Crystal & Space group & Case & experimental value & Theory & Remark & Result \\
\hline
ordered Na₁.₅Li₁.₅Sb(11-20) surface & #156 & 10.1 Å thin film & - & DFT (PBE) & - & ionization energy 3.35 eV \\
Na₄H₃F(110) surface & #123 & 11.8 Å thin film & - & HSE06@PBE & - & calculated smallest direct gap 4.353 eV \\
ScLaBiFeO₆ & #146 & - & - & hybrid DFT (HSE06) & not the ground state; doubtful: it includes the strain energy of another functional's geometry & energy of mixing from ScBi2FeO6 and ScLa2FeO6 in the R3 structure -57.51 meV/atom \\
rock-salt YS(001) surface & #225 & 21.8 Å thin film & bulk YS (Fm-3m): band gap 0 eV (a metal, no gap) & DFT (r2SCAN) & - & calculated band gap 0.00 eV \\
AgAl & R-3m & neutral Ag interstitial, 32-atom cell & - & DFT (PBEsol) & - & largest shift of a host atom 0.571 Å \\
ordered Ge₀.₂₅Si₀.₇₅ & #148 & - & - & DFT (r2SCAN) & - & lattice constant a 9.550 Å; lattice constant c 5.705 Å; density 3.469 g/cm³; mean distance to the nearest neighbour 2.361 Å; mean distance from Ge to its 4 nearest neighbours 2.454 Å \\
ordered Al₀.₂₅In₀.₇₅N & #215 & - & - & DFT (PBEsol) & - & highest zone-centre vibration of the computed cell 631.9 cm⁻¹; energy of mixing from AlN and InN in the F-43m structure 32.84 meV/atom \\
Fe2P-type Pd₂Si & - & - & - & PBE+D2 & - & density of states within about 0.4 eV of the Fermi level 0.214 states/eV per atom \\